Calculated properties

Within GGA-PBEsol, NaCl-type calcium telluride is found to have a mean electronic relative permittivity of 6.859, a long-wavelength refractive index (mean over directions) of 2.619 and a birefringence (extraordinary less ordinary index) of 0.000.
Within r²SCAN, MgInAlSe$_4$ in I$\bar{4}$, no. 82 is found to have a mean electronic relative permittivity of 5.321, a long-wavelength refractive index (mean over directions) of 2.307 and a birefringence (extraordinary less ordinary index) of 0.038.
orthorhombic LaGaO3 in Pnma was studied in GGA-PBEsol, where its mean electronic relative permittivity equals 5.075 and its long-wavelength refractive index (mean over directions) equals 2.253.
Within r2SCAN+D3(BJ)-ATM, MgZnSSe in Cc, no. 9 is found to have a mean electronic relative permittivity of 4.854 and a long-wavelength refractive index (mean over directions) of 2.203.